DFT (LDA) run on tetragonal Cd3 Hg2 Se5 (space group #119), (100) slab, 6.5 Å film finished: ionization potential = 5.69 eV
HSE06@PBE run on trigonal Al2 As1 Ga1 Sb2 (space group #156), (11-20) slab, 8.6 Å film finished: ionization potential = 5.20 eV
PBE+D3(BJ) run on rhombohedral Sb2 Se1 Te2 (space group #160), 2D sheet, 3 layers (remark: doubtful) finished: ionization potential = 5.11 eV
DFT-PBE run on orthorhombic C1 Ge1 Si2 (space group #31), (100) slab, 8.4 Å film finished: ionization potential = 4.87 eV